At the DFT-PBE level, orthorhombic TaScBa2O6 (Pmm2, #25) (ε_[100] = -1.5%, uniaxial) shows a volume of 14.3 A^3/atom.
At the DFT-PBEsol level, Mg2LaTe3F (P-6m2) (+1.6% biaxial strain in the (0001) plane) shows a volume of 25.3 A^3/atom.
At the DFT-PBE level, monoclinic NiNbGe2Si2 (C2, #5) shows a volume of 15.3 A^3/atom.
According to DFT-PBEsol, Fe2Ni (P-3m1) (+1.5% biaxial strain in the (10-10) plane) has a volume of 11.1 A^3/atom.